First-principles data

## LuRhF6 (space group R-3)
r2SCAN results
E_f: -3.05 eV per atom

## Nb2Mo2V3CrC4 (space group I4mm)
TPSS results
electronic DOS in a window of about ±0.4 eV centered on the Fermi energy: 0.601 states/eV per atom

## Ni2AuCu (space group Cmmm)
r2SCAN results
remark: doubtful
⟨vF⟩: 3.349 10⁵ m/s

## MgHg3RhNi (space group C2/m)
PBEsol results
remark: without LO-TO splitting
ω_max(Γ): 307 1/cm

## beta-zirconium(IV) molybdate, [100] axis strained uniaxially by -1%
r²SCAN+SOC results
computed energy gap: 3.32 eV

## InAl5N6 (space group P31m)
PBEsol results
compression modulus: 190 GPa

## ordered AlP0.5As0.25Sb0.25 (space group Amm2), +1.5% (001) biaxial strain, out-of-plane dimension fixed
r2SCAN results
computed energy gap: 0.91 eV

## Hf2ZrPbSe8 (space group P3m1)
vdW-DF2 results
volume: 29.3 Å³/atom

## Zn3STe2 (space group Cc)
r²SCAN+D4 results
hole conductivity effective mass (directional harmonic mean): 0.320 m0

## CaHgO2 (space group P63/mmc)
r²SCAN+D3(BJ)-ATM results
hole conductivity effective mass (directional harmonic mean): 1.214 m0

## SrCa2Bi2 (space group P-3m1)
EV93 results
hole conductivity effective mass (directional harmonic mean): 0.327 m0

## PbSbO2F (space group P21/m)
rVV10 results
remark: without LO-TO splitting
ω_max(Γ): 599 1/cm

## GeInSbSe (space group P3m1)
r²SCAN+rVV10 results
volume: 29.7 Å³/atom

## CaLa7Zn2 (space group Amm2)
r2SCAN results
electronic DOS in a window of about ±0.4 eV centered on the Fermi energy: 1.313 states/eV per atom
highest zone-center phonon frequency of the computed cell: 149.1 1/cm
excess enthalpy over a mechanical mixture of I4/mmm Ca4Zn and I4/mmm La4Zn: 25.70 meV atom⁻¹

## LaPtSi3 (space group I4mm), with the lattice vectors of LaPtGe3
r²SCAN+SOC results
electronic DOS in a window of about ±0.2 eV centered on the Fermi energy: 0.279 states/eV per atom

## HfCdGa2 (space group P4/mmm)
PBEsol results
elastic Debye temperature θD: 287.8 K